amorphous oxide of Ga and Zn in the atomic ratio 2:1, O atom (neighbours Ga at 1.86 Å (which has 5 O), Ga at 1.90 Å (5 O), Zn at 2.00 Å (5 O)), defect-free, melt-quenched sample 1
functional: LAK ΔSCF on r2SCAN geometries
remark: not checked against measurements; a learned potential made the glass
O 1s core-level shift (CLS) from the mean O binding energy in the pristine film: -0.77 eV

amorphous HfO2 and amorphous SiO2 between TiN(001) electrodes with 1.7 more O per nm², O atom (bonded to 2 Si at 1.60 to 1.63 Å with an angle of 156°; 2.5 Å from the defect's centre; 4.5 Å into the amorphous SiO2 from the electrode's outer plane) at F on O's site (2.1 Å into the amorphous SiO2 from the electrode's outer plane) in a stack
functional: LAK ΔSCF on r2SCAN geometries
remark: atoms' shifts narrowly missed their lab check; one small model of the interface; the shift's zero is unsure by a few tenths of an eV; includes this model's interface dipole
ΔBE(O 1s) vs. the defect-free a-HfO₂ average at 3–5.5 Å from the metal: 1.96 eV

Si(001)–HfSiO₄ interface, O atom (bonded to 2 Si at 1.65 to 1.70 Å and 1 Hf at 2.18 Å; 4.4 Å into the amorphous HfSiO4 from the interface) in a stack
functional: r2SCAN ΔSCF on HSE06 geometries
remark: atoms' shifts narrowly missed their lab check; one small model of the interface
ΔEB(O 1s) referenced to the average line position inside the a-HfSiO₄ layer: 1.63 eV

α-cristobalite SiO₂(101) surface with 4.9 single silanol groups per nm², O atom (in C10H12HfLaO3; bonded to H, Hf and La) of the adsorbed product of the step Hf-O-H* + LaCp3 → Hf-O-La(C5H5)2* + CpH (earlier: HfCl4 binds at O-H and loses Cl as HCl, then H2O replaces the grafted group's Cl with OH, releasing HCl (three times)), areal coverage of 0.61 per square nanometer
functional: HSE06 ΔSCF on r2SCAN+rVV10 geometries
remark: not checked against measurements; the product may have lower forms
O 1s BE shift from O with 2 bonded H neighbors in H₂O vapor: -1.72 eV

amorphous HfO2 on amorphous SiO2, O atom (bonded to 3 Hf at 1.99 to 2.07 Å; 3.7 Å from the defect's centre; 3.3 Å into the amorphous HfO2 from the interface) at an O vacancy (charge 0; 5.5 Å into the amorphous HfO2 from the interface) in a stack
functional: PBEsol ΔSCF on HSE06 geometries
remark: atoms' shifts narrowly missed their lab check; one small model of the interface
O 1s CLS vs. the same atom with the defect absent: -0.02 eV
O 1s binding-energy shift excluding final-state screening, vs. the same atom with no defect: 0.06 eV
final-state (screening) contribution to the O 1s binding energy shift relative to the same atom in the defect-free structure: -0.08 eV

amorphous oxide with a metal composition of In:Ga:Zn = 2:2:1, O atom (of a hydroxyl; neighbours In at 2.08 Å (which has 5 O), In at 2.26 Å (6 O), In at 2.59 Å (5 O); H at 0.986 Å; 0.99 Å from the defect) at interstitial H (charge -1; as a hydroxyl; nearest metals In at 2.6 Å, In at 2.6 Å, In at 2.7 Å, Ga at 2.8 Å and In at 2.8 Å)
functional: r2SCAN ΔSCF
remark: a learned potential made the glass; it may ionize in a larger cell; metals trap two of the electrons, and in HSE06 such forms are almost never as stable as charge +1; without the cell's charged background, about 0.2 eV higher per unit of positive charge
O 1s core-level shift (CLS) from the mean O binding energy in the pristine film: 0.97 eV

amorphous oxide of In and Zn in the atomic ratio 1:3, O atom (neighbours Zn at 1.94 Å (which has 4 O), Zn at 1.98 Å (4 O), Zn at 1.99 Å (5 O), Zn at 2.15 Å (4 O); 3.55 Å from the defect) at an O vacancy (charge 0; the missing O was bonded to 4 Zn; nearest metals Zn at 1.5 Å, Zn at 1.9 Å, Zn at 2.2 Å, Zn at 2.3 Å and Zn at 3.3 Å)
functional: LAK ΔSCF on r2SCAN geometries
remark: not checked against measurements; a learned potential made the glass; includes a lasting rearrangement of the glass
O 1s core-level shift (CLS) from the mean O binding energy in the pristine film: -0.20 eV

amorphous Al₂O₃ on an amorphous InGaZnO₄ substrate, O atom (bonded to 1 C at 1.40 Å, 1 Ga at 2.02 Å and 1 Al at 2.03 Å; bonded to the added C; 0.2 Å into the amorphous InGaZnO4 from the interface) at C on O's site with added H (charge +4; spin moment 1 μB; 0.4 Å into the amorphous InGaZnO4 from the interface) in a stack
functional: HSE06 ΔSCF
remark: atoms' shifts narrowly missed their lab check; one small model of the interface; the mean of any spin-split line; includes a wider rearrangement of the stack; atoms move off their sites; a lower structure may be missing
ΔEB(O 1s) referenced to the average line position inside the a-InGaZnO₄ layer without the defect: 1.78 eV

amorphous oxide with a metal composition of In:Ga:Zn = 3:1:1, O atom (neighbours Zn at 2.18 Å (which has 5 O), In at 2.18 Å (5 O), In at 2.19 Å (6 O), In at 2.41 Å (5 O); 3.36 Å from the defect) at an O vacancy holding one H (charge -1; as H on metal; the missing O was bonded to 3 In and 1 Ga; nearest metals Ga at 1.4 Å, In at 2.0 Å, In at 2.5 Å, In at 3.6 Å and Ga at 3.9 Å)
functional: LAK ΔSCF on r2SCAN geometries
remark: not checked against measurements; a learned potential made the glass; metals trap two of the electrons, and in HSE06 such forms are almost never as stable as charge +1; without the cell's charged background, about 0.2 eV higher per unit of positive charge
O 1s core-level shift (CLS) from the mean O binding energy in the pristine film: -0.33 eV

amorphous oxide of Ga and Zn in the atomic ratio 5:1, O atom (of a hydroxyl; neighbours Ga at 1.88 Å (which has 4 O), Ga at 2.00 Å (5 O); H at 0.975 Å; 0.97 Å from the defect) at interstitial H (charge -1; as a hydroxyl; nearest metals Ga at 2.4 Å, Ga at 2.6 Å, Ga at 2.6 Å, Ga at 2.8 Å and Zn at 2.8 Å)
functional: LAK ΔSCF on r2SCAN geometries
remark: a learned potential made the glass; it may ionize in a larger cell; metals trap two of the electrons, and in HSE06 such forms are almost never as stable as charge +1; includes a lasting rearrangement of the glass; without the cell's charged background, about 0.2 eV higher per unit of positive charge
O 1s core-level shift (CLS) from the mean O binding energy in the pristine film: 1.69 eV

amorphous In-Ga-Zn oxide (In:Ga:Zn = 3:1:2), O atom (neighbours Ga at 1.87 Å (which has 4 O), In at 2.17 Å (5 O), In at 2.21 Å (6 O); 2.96 Å from the defect) at an O vacancy (charge 0; the missing O was bonded to 1 In, 1 Ga and 2 Zn; nearest metals Ga at 1.7 Å, Zn at 1.8 Å, Zn at 1.9 Å, In at 2.6 Å and Ga at 3.3 Å)
functional: r2SCAN ΔSCF
remark: not checked against measurements; a learned potential made the glass
O 1s core-level shift (CLS) from the mean O binding energy in the pristine film: 0.21 eV

α-Al₂O₃ (space group R3̄c, No. 167), Ir_Al, charge 0, atom: O with 3 Al at 1.84 to 2.02 Å and 1 Ir at 2.04 Å, 2.0 Å from the defect
functional: HSE06 ΔSCF on r2SCAN geometries
remark: such values missed their lab check
O 1s core-level binding energy shift from the defect-free crystal: 0.24 eV

SiO₂-covered Si(110) (model #2), O atom (bonded to 2 Si at 1.64 Å with an angle of 128°; 3.6 Å from the defect's centre; 3.1 Å into the amorphous SiO2 from the interface) at a Si dangling bond (backed by three O) (charge 0; spin moment 1 μB; 3.5 Å into the amorphous SiO2 from the interface) in a stack
functional: PBEsol ΔSCF on HSE06 geometries
remark: atoms' shifts narrowly missed their lab check; one small model of the interface; the mean of any spin-split line
O 1s CLS vs. the same atom with the defect absent: 0.00 eV

amorphous InGaZnO4 of low density (5.24 g/cm³), O atom (neighbours Ga at 1.91 Å (which has 4 O), In at 2.14 Å (5 O), In at 2.25 Å (6 O), In at 2.38 Å (5 O); 2.7 Å from the defect) at an O vacancy holding one H (charge +1; as H on metal; the missing O was bonded to 2 In and 1 Ga; nearest metals Ga at 1.8 Å, In at 2.3 Å, In at 2.4 Å, Ga at 3.3 Å and In at 3.4 Å)
functional: r2SCAN ΔSCF
remark: not checked against measurements; a learned potential made the glass; without the cell's charged background, about 0.2 eV higher per unit of positive charge
O 1s core-level shift (CLS) from the mean O binding energy in the pristine film: 0.17 eV

bare (0001)-oriented cobalt surface, O atom (in Cl3MoO; bonded to Mo, and to 3 Co of the surface) of the adsorbed product of the step MoOCl4 → MoOCl3* + Cl*, areal coverage of 1.19 per square nanometer
functional: r2SCAN ΔSCF on r2SCAN+rVV10 geometries
remark: not checked against measurements; the product may have lower forms
O 1s BE shift (after adding the work function of the surface without adsorbates, reference: O attached to Mo in MoOCl₄ vapor): -3.94 eV
O 1s XPS shift due to initial-state effects, relative to Mo-bound O in MoOCl₄ vapor, after adding the work function of the surface without adsorbate: -1.36 eV
final-state relaxation contribution to the O 1s chemical shift from oxygen bonded to molybdenum in the free MoOCl₄ molecule, vacuum-referenced by adding the adsorbate-free surface's work function: -2.58 eV

amorphous In-Zn oxide (In:Zn = 1:2), O atom (neighbours Zn at 2.00 Å (which has 4 O), In at 2.08 Å (5 O), In at 2.10 Å (6 O), Zn at 2.39 Å (5 O); 2.55 Å from the defect) at an O vacancy holding two H (charge 0; as two H on metals; the missing O was bonded to 2 In and 2 Zn; nearest metals Zn at 1.9 Å, In at 2.1 Å, In at 2.2 Å, Zn at 3.0 Å and Zn at 3.3 Å)
functional: HSE06 ΔSCF on r2SCAN geometries
remark: not checked against measurements; a learned potential made the glass
O 1s core-level shift (CLS) from the mean O binding energy in the pristine film: -0.41 eV

bare rutile SnO2(110), O atom (in ClMoO2; bonded to Mo, and to Sn of the surface) of the adsorbed product of the step MoO2Cl2 → MoO2Cl* + Cl*, coverage 0.78 per nm²
functional: HSE06 ΔSCF on r2SCAN+rVV10 geometries
remark: not checked against measurements; the product may have lower forms; less sure, as electrons probably drifted into a level that the hole pulls down
chemical shift ΔEb of the oxygen 1s binding energy relative to oxygen bonded to molybdenum in MoO₂Cl₂ vapour: -1.13 eV

monoclinic HfO2(010) between TiN(001) electrodes, O atom (bonded to 2 Hf at 1.96 to 2.00 Å and 1 Ti at 2.05 Å; 2.9 Å from the defect's centre; 2.0 Å into the monoclinic HfO2(010) from the electrode's outer plane) at O on N's site (in the electrode's outer plane) in a stack
functional: LAK ΔSCF on r2SCAN geometries
remark: atoms' shifts narrowly missed their lab check; one small model of the interface; the stack has a lower, rebuilt form; the shift's zero is unsure by a few tenths of an eV
O 1s core-level shift relative to the mean binding energy 3 to 5.5 Å from the metal in defect-free monoclinic HfO₂(010): -0.24 eV

amorphous Al₂O₃ on an amorphous SiO₂ substrate, O atom (bonded to 1 Si at 1.60 Å and 1 Al at 1.77 Å with an angle of 131°; 0.5 Å into the amorphous Al2O3 from the interface) in a stack
functional: HSE06 ΔSCF
remark: atoms' shifts narrowly missed their lab check; one small model of the interface
ΔEB(O 1s) referenced to the average line position inside the a-Al₂O₃ layer: -0.46 eV

amorphous-phase Ga₂O₃, O atom (neighbours Ga at 1.77 Å (which has 4 O), Ga at 1.94 Å (3 O), Ga at 1.95 Å (6 O); 3.23 Å from the defect) at an O vacancy (charge 0; the missing O was bonded to 3 Ga; nearest metals Ga at 1.7 Å, Ga at 1.9 Å, Ga at 3.1 Å, Ga at 3.2 Å and Ga at 3.7 Å)
functional: r2SCAN ΔSCF
remark: not checked against measurements; a learned potential made the glass; includes a lasting rearrangement of the glass
O 1s core-level shift (CLS) from the mean O binding energy in the pristine film: -0.86 eV

zinc blende SiGe, B_Si–Oᵢ pair, an ordered alloy, charge -1, atom: O with 1 Si at 1.60 Å and 1 Ge at 1.81 Å, part of the defect
functional: HSE06 ΔSCF on r2SCAN geometries
remark: such values missed their lab check; one k-point can split like atoms by about 0.3 eV
ΔEB(O 1s) relative to O_i (q = 0): -0.38 eV

amorphous oxide with a metal composition of In:Ga:Zn = 2:1:1, O atom (of a hydroxyl; neighbours Zn at 1.96 Å (which has 4 O), In at 2.22 Å (6 O); H at 0.968 Å; 0.97 Å from the defect) at interstitial H (charge -1; as a hydroxyl; nearest metals Zn at 2.4 Å, Ga at 2.9 Å, In at 2.9 Å, In at 2.9 Å and In at 3.0 Å)
functional: r2SCAN ΔSCF
remark: a learned potential made the glass; it may ionize in a larger cell; metals trap two of the electrons, and in HSE06 such forms are almost never as stable as charge +1; without the cell's charged background, about 0.2 eV higher per unit of positive charge
O 1s core-level shift (CLS) from the mean O binding energy in the pristine film: 0.28 eV

hydrogen-passivated Si(100)-2×1 surface with a single H on every dimer atom, O atom (in C3H7O; bonded to C, and to Si of the surface) of reacted acetone (turned into C3H7O (with H from the slab, on Si)), areal coverage of 0.85 per square nanometer
functional: r2SCAN ΔSCF on r2SCAN+rVV10 geometries
remark: not checked against measurements; other products may be lower
core-level O 1s binding-energy shift (relative to O bonded to C in gaseous acetone): -1.70 eV
initial-state part of the O 1s shift (relative to O bonded to C in gaseous acetone): 0.63 eV
final-state (screening) part of the O 1s shift (relative to O bonded to C in gaseous acetone): -2.33 eV

bare (111)-oriented copper surface, O atom (in NO; bonded to N) of reacted FNO (split into F (on Cu) and NO (on Cu)), areal coverage of 1.14 per square nanometer
functional: RPBE ΔSCF on r2SCAN+rVV10 geometries
remark: not checked against measurements; other products may be lower
O 1s BE shift (after adding the work function of the surface without adsorbates, reference: O attached to N in FNO vapor): -8.27 eV

SiO2 on Si0.75Ge0.25(001) strained to Si, O atom (bonded to 2 Si at 1.62 to 1.64 Å with an angle of 132°; 3.1 Å from the defect's centre; 2.9 Å into the amorphous SiO2 from the interface) at an O vacancy (charge 0; 0.2 Å into the Si0.75Ge0.25 from the interface) in a stack
functional: r2SCAN ΔSCF on HSE06 geometries
remark: atoms' shifts narrowly missed their lab check; one small model of the interface; the alloy is an ordered stand-in
O 1s CLS vs. the same atom with the defect absent: 0.04 eV

(1̄11)-oriented monoclinic HfO₂ after surface hydroxylation (2.3 × 10¹⁴ terminal and 2.3 × 10¹⁴ bridging OH groups/cm²), O atom (in C8H11O2Si; bonded to C and Si, and to Hf of the surface; one of 2 alike) of the adsorbed product of the step O-H* + SiPh(OMe)3 → O-SiPh(OMe)2* + MeOH, areal coverage of 0.76 per square nanometer
functional: HSE06 ΔSCF on r2SCAN+rVV10 geometries
remark: not checked against measurements; the product may have lower forms
core-level O 1s binding-energy shift (relative to O bonded to C and Si in gaseous SiPh(OMe)3): -0.71 eV

Ru(0001)-(2×2) with 0.25 ML of O in hcp sites, O atom (in C5CrO5; bonded to C; one of 3 alike) of reacted Cr(CO)6 (split into C5CrO5 (on Ru) and CO (on Ru)), areal coverage of 0.99 per square nanometer
functional: r2SCAN ΔSCF on r2SCAN+rVV10 geometries
remark: not checked against measurements; other products may be lower
O 1s BE shift (after adding the work function of the surface without adsorbates, reference: O attached to C in Cr(CO)₆ vapor): -2.36 eV
O 1s XPS shift due to initial-state effects, relative to C-bound O in Cr(CO)₆ vapor, after adding the work function of the surface without adsorbate: -0.11 eV
final-state relaxation contribution to the O 1s chemical shift from oxygen bonded to carbon in the free Cr(CO)₆ molecule, vacuum-referenced by adding the adsorbate-free surface's work function: -2.25 eV

GeO₂-covered Ge(001) (model #2), O atom (bonded to 1 H at 0.97 Å and 1 Ge at 1.73 Å with an angle of 110°; 4.0 Å into the amorphous GeO2 from the interface) in a stack
functional: HSE06 ΔSCF
remark: atoms' shifts narrowly missed their lab check; one small model of the interface
ΔEB(O 1s) referenced to the average line position inside the a-GeO₂ layer: -0.04 eV

amorphous oxide with a metal composition of In:Ga:Zn = 2:3:1, O atom (neighbours Ga at 1.83 Å (which has 4 O), Ga at 1.84 Å (4 O), Zn at 2.06 Å (4 O)), defect-free, melt-quenched sample 1
functional: r2SCAN ΔSCF
remark: not checked against measurements; a learned potential made the glass
O 1s core-level shift (CLS) from the mean O binding energy in the pristine film: 0.35 eV

amorphous oxide with a metal composition of In:Ga:Zn = 1:1:4, O atom (neighbours Ga at 1.91 Å (which has 4 O), Ga at 1.91 Å (4 O), Zn at 2.08 Å (4 O), In at 2.31 Å (5 O)), defect-free, melt-quenched sample 2
functional: HSE06 ΔSCF on r2SCAN geometries
remark: not checked against measurements; a learned potential made the glass
O 1s core-level shift (CLS) from the mean O binding energy in the pristine film: 0.86 eV

amorphous Al2O3 on amorphous InGaZn4O7, O atom (bonded to 3 Al at 1.73 to 1.96 Å; 5.4 Å into the amorphous Al2O3 from the interface) in a stack
functional: PBEsol ΔSCF on HSE06 geometries
remark: atoms' shifts narrowly missed their lab check; one small model of the interface; includes this model's interface dipole
ΔEB(O 1s) referenced to the average line position inside the a-InGaZn₄O₇ layer: 0.59 eV
ΔEB(O 1s, initial state) relative to the amorphous InGaZn₄O₇ interior mean: -0.86 eV
total minus initial-state O 1s core-level shift (both relative to the mean line inside the amorphous InGaZn₄O₇): 1.45 eV

bare (111)-oriented rhodium surface, O atom (bonded to C and Si) of intact adsorbed Si(OEt)4, areal coverage of 1.01 per square nanometer
functional: PBEsol ΔSCF on r2SCAN+rVV10 geometries
remark: not checked against measurements; the hole is probably overscreened in this small cell; a charge-transfer final state, so the main line may lie higher
core-level O 1s binding-energy shift (relative to O bonded to C and Si in gaseous Si(OEt)4, after adding the adsorbate-free surface's work function): 1.00 eV